crystal & symmetry & functional & remark & energy of mixing from SnWO5 and GeWO5 in the Cm structure [meV/atom] \\
\hline
Sn2GeW3O15 & Cm & DFT (r2SCAN) & doubtful: it includes the strain energy of another functional's geometry & -5.388 \\